| Crystal | Case | Theory | Remark | Transition level above valence band (+5/+4) [eV] | Transition level below conduction band (+5/+4) [eV] |
|---|---|---|---|---|---|
| m-HfO2 | Ru_i center | r²SCAN with HSE06 band edges | a lower state may be missing; less sure for a partly filled d or f shell; a charge may not be stable; an unsure finite-size correction; the carriers may be the host's own; the host's gap may be too narrow | 0.01 | 5.67 |